{"formula": "Si at the Σ17 (410)[001] symmetric tilt grain boundary in fcc Cu", "case": "1.26 solute atoms per nm²", "xc": "PBEsol", "remark": "the same calculation in r2SCAN missed its lab check", "segregation energy at the most stable site, relative to the most stable site in bulk Cu (negative = bound) [eV]": -0.33}
{"formula": "O diffusion along the coincidence interface of Cu(111) with bcc Ta(110)", "case": "matched at 14:10 surface cells, rotated by 10.2°, Ta strained by 3.1% and -2.7%", "xc": "RPBE", "remark": "the same calculation in r2SCAN missed its lab check; an idealized interface", "segregation energy from the Cu lattice interior, most stable bulk site as reference (negative = stable segregation) [eV]": -4.00}